DFT results

Calculations on C<sub>8</sub>H<sub>6</sub>N<sub>2</sub>O<sub>2</sub>Te<sub>4</sub> (#2) (under 1.5 GPa) with rVV10 yield an electronic density of states near the Fermi level (within about 0.4 eV) of 0.085 states/eV per atom.
Calculations on NaHgTe (#12) with WC yield an atomic volume of 31 Å³/atom.